First-principles data

Within r²SCAN+rVV10, Cu2CdGeTe2Se2 [Fmm2] (at 300 K) is found to have a phononic part of the thermal conductivity of 3.7 W m⁻¹ K⁻¹, an isotopically pure lattice thermal conductivity of 3.7 W m⁻¹ K⁻¹, a lattice thermal conductivity at a crystallite size of 100 nm of 1.9 W m⁻¹ K⁻¹, a thermal diffusivity due to phonons of 2.4 mm²/s, a volumetric heat capacity at constant volume of 1.57 MJ/(m³ K) and a heat-capacity-weighted anharmonic linewidth-to-frequency ratio in percent of 2.7.
Within DFT (r2SCAN), LiB6C [Amm2] (at 300 K) is found to have a phononic part of the thermal conductivity of 55 W m⁻¹ K⁻¹, an isotopically pure lattice thermal conductivity of 60 W m⁻¹ K⁻¹, a lattice thermal conductivity at a crystallite size of 100 nm of 19 W m⁻¹ K⁻¹, a thermal diffusivity due to phonons of 22 mm²/s, a volumetric heat capacity at constant volume of 2.54 MJ/(m³ K) and a heat-capacity-weighted anharmonic linewidth-to-frequency ratio in percent of 0.61.
Within r²SCAN+rVV10, monoclinic MgZnTe2 [Cm, monoclinic] (evaluated at temperature T = 300 K) is found to have a phononic part of the thermal conductivity of 8.4 W m⁻¹ K⁻¹, an isotopically pure lattice thermal conductivity of 8.7 W m⁻¹ K⁻¹, a lattice thermal conductivity at a crystallite size of 100 nm of 3.9 W m⁻¹ K⁻¹, a thermal diffusivity due to phonons of 6.6 mm²/s, a volumetric heat capacity at constant volume of 1.28 MJ/(m³ K) and a heat-capacity-weighted anharmonic linewidth-to-frequency ratio in percent of 0.97.
Within DFT (r2SCAN), rhombohedral sodium indate (NaInO2) [R-3m, rhombohedral] (evaluated at temperature T = 300 K) is found to have a phononic part of the thermal conductivity of 11 W m⁻¹ K⁻¹, an isotopically pure lattice thermal conductivity of 11 W m⁻¹ K⁻¹, a lattice thermal conductivity at a crystallite size of 100 nm of 7.8 W m⁻¹ K⁻¹, a thermal diffusivity due to phonons of 4.0 mm²/s, a volumetric heat capacity at constant volume of 2.79 MJ/(m³ K) and a heat-capacity-weighted anharmonic linewidth-to-frequency ratio in percent of 2.4.
Within DFT (r2SCAN), Ca3WO6 [P21/c] (at 300 K) is found to have a phononic part of the thermal conductivity of 2.6 W m⁻¹ K⁻¹, an isotopically pure lattice thermal conductivity of 2.6 W m⁻¹ K⁻¹, a lattice thermal conductivity at a crystallite size of 100 nm of 2.1 W m⁻¹ K⁻¹, a thermal diffusivity due to phonons of 1.0 mm²/s, a volumetric heat capacity at constant volume of 2.54 MJ/(m³ K) and a heat-capacity-weighted anharmonic linewidth-to-frequency ratio in percent of 4.3.
rhombohedral Sr3ScCrO6 [R-3c, rhombohedral] (evaluated at temperature T = 600 K) was studied in r²SCAN+U, where its κL along a equals 2.8 W m⁻¹ K⁻¹, its κ_lat (b axis) equals 2.8 W m⁻¹ K⁻¹ and its c-axis lattice thermal conductivity equals 6.8 W m⁻¹ K⁻¹.
monoclinic LaY3S6 [P2_1/m, monoclinic] (evaluated at temperature T = 300 K) was studied in DFT (r2SCAN), where its κL along a equals 2.5 W m⁻¹ K⁻¹, its κ_lat (b axis) equals 4.5 W m⁻¹ K⁻¹ and its c-axis lattice thermal conductivity equals 3.2 W m⁻¹ K⁻¹.
orthorhombic CuRhSnS4 [Imma, orthorhombic] (evaluated at temperature T = 300 K) was studied in DFT (r2SCAN), where its phononic part of the thermal conductivity equals 7.5 W m⁻¹ K⁻¹, its isotopically pure lattice thermal conductivity equals 7.6 W m⁻¹ K⁻¹, its lattice thermal conductivity at a crystallite size of 100 nm equals 3.6 W m⁻¹ K⁻¹, its thermal diffusivity due to phonons equals 3.8 mm²/s, its volumetric heat capacity at constant volume equals 1.98 MJ/(m³ K) and its heat-capacity-weighted anharmonic linewidth-to-frequency ratio in percent equals 1.3.
Within DFT (r2SCAN), orthorhombic Sr2ScAlS5 [Cmc2_1, orthorhombic] (evaluated at temperature T = 600 K) is found to have a phononic part of the thermal conductivity of 1.3 W m⁻¹ K⁻¹, an isotopically pure lattice thermal conductivity of 1.3 W m⁻¹ K⁻¹, a lattice thermal conductivity at a crystallite size of 100 nm of 1.1 W m⁻¹ K⁻¹, a thermal diffusivity due to phonons of 0.74 mm²/s, a volumetric heat capacity at constant volume of 1.76 MJ/(m³ K) and a heat-capacity-weighted anharmonic linewidth-to-frequency ratio in percent of 3.9.
Cu2HgGeSe2S2 [Fmm2] (at 300 K) was studied in DFT (r2SCAN), where its κL along a equals 1.5 W m⁻¹ K⁻¹, its κ_lat (b axis) equals 1.5 W m⁻¹ K⁻¹ and its c-axis lattice thermal conductivity equals 1.2 W m⁻¹ K⁻¹.
Within DFT (r2SCAN), CaHf(BO3)2 [R-3] (at 300 K) is found to have a phononic part of the thermal conductivity of 6.7 W m⁻¹ K⁻¹, an isotopically pure lattice thermal conductivity of 6.9 W m⁻¹ K⁻¹, a lattice thermal conductivity at a crystallite size of 100 nm of 4.4 W m⁻¹ K⁻¹, a thermal diffusivity due to phonons of 2.8 mm²/s, a volumetric heat capacity at constant volume of 2.37 MJ/(m³ K) and a heat-capacity-weighted anharmonic linewidth-to-frequency ratio in percent of 1.6.
chalcopyrite ZGP (evaluated at temperature T = 600 K) was studied in DFT (r2SCAN), where its κL along a equals 18 W m⁻¹ K⁻¹, its κ_lat (b axis) equals 18 W m⁻¹ K⁻¹ and its c-axis lattice thermal conductivity equals 18 W m⁻¹ K⁻¹.
L10 VPt (evaluated at temperature T = 600 K) was studied in DFT (r2SCAN) (remark: metallic, and in good metals electrons carry most of the heat; by r2SCAN, their part is 56 W/(m K) at 300 K; the lattice part leaves out scattering by electrons, so may be too high), where its phononic part of the thermal conductivity equals 9.1 W m⁻¹ K⁻¹, its isotopically pure lattice thermal conductivity equals 9.1 W m⁻¹ K⁻¹, its lattice thermal conductivity at a crystallite size of 100 nm equals 7.0 W m⁻¹ K⁻¹, its thermal diffusivity due to phonons equals 3.2 mm²/s, its volumetric heat capacity at constant volume equals 2.87 MJ/(m³ K) and its heat-capacity-weighted anharmonic linewidth-to-frequency ratio in percent equals 1.9.
monoclinic CaCrO(AsO4) [C2/c, monoclinic] (evaluated at temperature T = 600 K) was studied in r²SCAN+U, where its κL along a equals 2.5 W m⁻¹ K⁻¹, its κ_lat (b axis) equals 2.4 W m⁻¹ K⁻¹ and its c-axis lattice thermal conductivity equals 2.7 W m⁻¹ K⁻¹.
monoclinic MnRh2Te2Se2 [C2/m, monoclinic] (evaluated at temperature T = 300 K) was studied in DFT (r2SCAN) (remark: metallic, and in good metals electrons carry most of the heat; the lattice part leaves out scattering by electrons, so may be too high), where its κL along a equals 2.1 W m⁻¹ K⁻¹, its κ_lat (b axis) equals 4.6 W m⁻¹ K⁻¹ and its c-axis lattice thermal conductivity equals 3.5 W m⁻¹ K⁻¹.
Within DFT (r2SCAN), orthorhombic PtGeS [Pca2_1, orthorhombic] (evaluated at temperature T = 300 K) is found to have a κL along a of 23 W m⁻¹ K⁻¹, a κ_lat (b axis) of 19 W m⁻¹ K⁻¹ and a c-axis lattice thermal conductivity of 25 W m⁻¹ K⁻¹.